As$_2$CuY (I4/mmm), (100) facet, t$_{film}$ = 9.6 Å | GAM | work function Φ: 4.1 eV
I$_6$MgPb$_2$ (C2/m) | SCAN+rVV10 | average electron effective mass: 0.42 m₀